Computed values

At the PBEsol level, Si diffusion along the Σ = 5 symmetrical [001] tilt boundary on the (310) plane in body-centred cubic W (remark: the same calculation in r2SCAN missed its lab check) shows an E$_m$^[001] (Si interstitial/interstitialcy) of 2.31 eV and an E$_m$^[1$\bar{3}$0] (Si interstitial/interstitialcy) of 2.31 eV.